crystal & symmetry & system & theory & remark & result \\
\hline
Ag interstitial in hydrogenated amorphous silicon carbonitride (a-SiCN:H, 21 at.% H) & - & q = 0 e, averaged over the simulation cells & r2SCAN & the glass is a bond-switching model; charge or spin leaves the guest in some cells & Bader charge of Ag (at the transition state of migration) 0.48 e; net spin moment (at the transition state of migration) 1 μB; distance from Ag to its nearest atom (at the transition state of migration) 1.89 Å; strain energy of the glass (at the transition state of migration) 1.48 eV \\
single Ag impurity in organosilicate low-k glass (SiCOH) with one methyl group for each three Si & - & q = 0, average of the lowest-energy sites of the cells & r2SCAN & the glass is a bond-switching model & Bader charge of Ag 0.08 e; net spin moment 1 μB \\
amorphous TiO₂ with one added Ag atom & - & q = +1, average of the lowest-energy sites of the cells & r2SCAN & a learned potential made the glass & Bader charge of Ag 0.72 e; net spin moment 0.0 μB \\
amorphous Zn₂SiO₄ with one added Ag atom & - & q = +1 e, averaged over the simulation cells & r2SCAN & a learned potential made the glass & Bader charge of Ag (at the transition state of migration) 0.65 e; net spin moment (at the transition state of migration) 0.0 μB; distance from Ag to its nearest atom (at the transition state of migration) 2.33 Å; strain energy of the glass (at the transition state of migration) 1.46 eV \\
titanium disilicide (TiSi₂) & Cmcm & Ag-for-Si substitution, lowest-energy inequivalent site & r2SCAN & - & Bader charge of Ag -0.58 e; magnetic moment of Ag 0 μB; relaxation volume 5.1 Å³; shortest Ag-Si distance 2.53 Å; shortest Ag-Ti distance 2.77 Å \\
titanium silicocarbide (Ti₃SiC₂) & P6₃/mmc & Agᵢ migration & r2SCAN & - & Bader charge of Ag (in the lowest state) -1.04 e; magnetic moment of Ag (in the lowest state) 0 μB; relaxation volume (in the lowest state) 17.1 Å³; shortest Ag-Si distance (in the lowest state) 2.38 Å; shortest Ag-Ti distance (in the lowest state) 2.76 Å \\
AlOs & Pm3̄m & Ag diffusion by exchange with a vacancy, substitutional on the Os site, paired with V_Os & r2SCAN & - & Bader charge of Ag (in the lowest state) -0.96 e; magnetic moment of Ag (in the lowest state) 0 μB; relaxation volume (in the lowest state) 2.3 Å³; shortest Ag-Al distance (in the lowest state) 2.68 Å; shortest Ag-Os distance (in the lowest state) 2.96 Å \\